{"formula": "CrB-type BNi", "case": "interstitial H atom", "xc": "GGA-PBEsol", "binding energy of one added H atom [eV]": -1.33, "volume that one added H atom takes up [Å³]": 3.1, "change of the cell's net moment with one H atom added [μB]": 0.00}
{"formula": "Ba2Pt", "sg": "Pnma, orthorhombic", "case": "interstitial H atom", "xc": "r²SCAN", "binding energy of one added H atom [eV]": 0.41, "volume that one added H atom takes up [Å³]": -9.2, "change of the cell's net moment with one H atom added [μB]": 0.00}
{"formula": "Ni6InSb", "sg": "P4/mmm", "case": "interstitial H", "xc": "r²SCAN", "binding energy of one added H atom [eV]": 0.47, "volume that one added H atom takes up [Å³]": 1.6, "change of the cell's net moment with one H atom added [μB]": -0.53}
{"formula": "B5BeTa3", "sg": "Amm2, orthorhombic", "case": "interstitial H atom", "xc": "r²SCAN", "binding energy of one added H atom [eV]": -1.59, "volume that one added H atom takes up [Å³]": 2.3, "change of the cell's net moment with one H atom added [μB]": 0.00}
{"formula": "Ga3Ge2IrSc3", "sg": "Pm, monoclinic", "case": "interstitial H atom", "xc": "r²SCAN", "binding energy of one added H atom [eV]": -0.33, "volume that one added H atom takes up [Å³]": 1.9, "change of the cell's net moment with one H atom added [μB]": 0.00}
{"formula": "B2Ir3Pr", "sg": "P6/mmm, hexagonal", "case": "interstitial H atom", "xc": "r²SCAN", "remark": "4f moments left out", "binding energy of one added H atom [eV]": -0.77, "volume that one added H atom takes up [Å³]": 5.1, "change of the cell's net moment with one H atom added [μB]": 0.00}
{"formula": "ErCu2Si2", "sg": "I4/mmm", "case": "interstitial H", "xc": "GGA-PBE", "remark": "4f moments left out", "binding energy of one added H atom [eV]": -0.85, "volume that one added H atom takes up [Å³]": 2.9, "change of the cell's net moment with one H atom added [μB]": 0.00}
{"formula": "Lu3Zr4Pd8", "sg": "I4mm", "case": "interstitial H", "xc": "r²SCAN", "binding energy of one added H atom [eV]": 0.92, "volume that one added H atom takes up [Å³]": 2.6, "change of the cell's net moment with one H atom added [μB]": 0.00}
{"formula": "B2Ir3Nd", "sg": "P6/mmm, hexagonal", "case": "interstitial H atom", "xc": "r²SCAN", "remark": "4f moments left out", "binding energy of one added H atom [eV]": -0.62, "volume that one added H atom takes up [Å³]": 3.3, "change of the cell's net moment with one H atom added [μB]": 0.00}
{"formula": "AlLuO3 perovskite", "case": "interstitial H atom", "xc": "r²SCAN", "binding energy of one added H atom [eV]": -3.56, "volume that one added H atom takes up [Å³]": 3.2, "change of the cell's net moment with one H atom added [μB]": 1}
{"formula": "Al8Cu4Hf", "sg": "I4/mmm, tetragonal", "case": "interstitial H atom", "xc": "r²SCAN", "binding energy of one added H atom [eV]": -0.76, "volume that one added H atom takes up [Å³]": 3.0, "change of the cell's net moment with one H atom added [μB]": 0.00}
{"formula": "half-Heusler ErNiSb", "case": "interstitial H atom", "xc": "r²SCAN", "remark": "4f moments left out", "binding energy of one added H atom [eV]": -0.90, "change of the cell's net moment with one H atom added [μB]": 0.00}